compound  symmetry  case  theory  remark  result
W2Mo2S5Se3  Cm  +6.75% shear strain between [001] and [010]  PBE+D3(BJ)  -  mean nearest-neighbour distance 2.414 Å; shortest bond length from Mo to its first coordination sphere 2.381 Å; longest Mo–neighbour distance in the first coordination sphere 2.531 Å
TiS2 (titanium(IV) sulfide)  -  two-dimensional structure  PBEsol  -  frequency of the lowest Γ-point optical mode (negative values denote imaginary frequencies) 178.7 cm⁻¹
ordered Cd0.8Hg0.2Se  Imm2  -  PET-OMat-S (machine-learned potential)  without LO-TO splitting  highest Γ-point phonon frequency 179 cm⁻¹
CdZn2Te3  I-4m2  -  PBEsol  -  frequency of the lowest Γ-point optical mode (negative values denote imaginary frequencies) 32.01 cm⁻¹
La3GdO6  P3m1  -  LDA  -  net spin moment 0.70 μB per atom
cubic vanadium monoxide  -  -  r2SCAN  not the ground state; doubtful  density of states within about 0.2 eV of the Fermi energy 1.207 states/eV per atom; avg. Fermi velocity vF 4.121 10⁵ m/s
GeBi2Te4  -  two-dimensional structure, strained +2% along both in-plane axes  PBEsol  -  E_strained − E_unstrained 5.755 meV/atom; mean in-plane 2D stress (positive = tensile) 1.969 N/m
LiBiTe2  R-3m  -  SevenNet-0 (machine-learned potential)  -  cell volume per atom 29.8 Å^3/atom